Computed values

r2SCAN gives Ba2CoSi [R3m] an interlayer slip barrier per unit area of 0.73 meV/Å² and an energy barrier for interlayer sliding at the more resistant gap if two exist of 0.73 meV/Å². r2SCAN+rVV10 gives B2SO6 (1 0 -1) [C2, No. 5] a specific surface energy of 1.03 J/m^2. r2SCAN gives La2TiVO6 (1 0 0) [P2_1/c, No. 14] a specific surface energy of 1.36 J/m^2. r2SCAN predicts that C49 TiSi2 [Cmcm] has a H adsorption energy (r2SCAN) of -0.29 eV. r2SCAN predicts that Ti4Ge4AsTe3 [P4mm, No. 99] has an incompressibility of 95 GPa. r2SCAN predicts that VW (1 1 1) [Fd-3m, No. 227] has a specific surface energy of 3.30 J/m^2. r2SCAN gives ErRuH5 [C2/m, No. 12] a volumetric mass density of 6.96 g/cm³ and an energy relative to the most stable decomposition products of -27 meV/atom. HSE06 predicts that KAgS [P4/nmm] has a calculated bandgap of 1.75 eV. r2SCAN gives Cs2Rh2Cu4As5 [I4/mmm, No. 139] an enthalpy of formation of -0.38 eV per atom. r2SCAN predicts that Zr4ON3 [Cmmm] has an elastic shear modulus of 129 GPa and a Young's modulus (Y) of 328 GPa. the study of a defect (r2SCAN, against HSE06's band edges) predicts that hydrogen in an interstitial position in InAlO3 [C2/m, No. 12] has a defect formation energy at mid-gap under the most favorable growth conditions of -0.16 eV. r2SCAN gives HfTa16B4C15 [P-3m1, No. 164] an average volume per atom of 10.8 Å3/atom. r2SCAN gives Cu2GeSe2S [Imm2, No. 44] an incompressibility of 71 GPa. r2SCAN predicts that zinc disulfate [P2_1/c, No. 14] has a calculated bandgap of 5.55 eV. r2SCAN gives Li2Ga2SiTe2S4 [I-42d] an enthalpy of formation of -0.89 eV per atom. r2SCAN+U, at the ground state's structure predicts that SrCa3Lu8O16 [Pmn21] has an estimated depth of the Ce³⁺ 5d level below the conduction band edge of 0.82 eV.